bare Ru(0001) versus methylated amorphous SiO2 (a model of SiOCH), with 2.8 Si-CH3 and 1.4 OH per nm², initial uptake of bis(cyclopentadienyl)ruthenium after the inhibitor acetic acid (100 Pa; a full layer wherever it stays), precursor at 10 Pa; transition-state theory on rev-vdW-DF2//r2SCAN+rVV10 (no better than guessing on published processes) (remark: this method missed its lab check on sticking probabilities; first steps on ideal surfaces, not a film's selectivity; one patch of a glass that a learned potential made; the slab may have a lower form; this approach missed its lab check on selectivity; uptake on Ru(0001) may be too low); log10 of the relative uptake rate on Ru(0001) versus SiOCH at 150 °C: -45.2; log10 of the relative uptake rate on Ru(0001) versus SiOCH at 250 °C: -37.5; log10 of the relative uptake rate on Ru(0001) versus SiOCH at 350 °C: -32.0